DFT results

A surface Zn atom (bonded to 4 O; 1.3 Å below the adsorbate-free surface's top heavy atom; one of 4 alike) beside reacted GaEt3 (split into C4H10Ga (on O) and C2H5 (on Zn)) on hydroxylated wurtzite ZnO(0001) (5.6 bridging OH/nm²) (surface coverage 0.92 nm⁻²) was studied in PBEsol ΔSCF on r2SCAN+rVV10 geometries (remark: its lab check passed, but had no case like this; the slab has an unscreened polarization field; the slab's own field lowers the top's lines by roughly 0.2 eV against the substrate's; its calibration, in a metal, may not carry over; other products may be lower), where its E_B(Zn 2p3/2) (adsorbate-free surface E_vac = 0, calibrated to one experimental line) equals 1024.49 eV.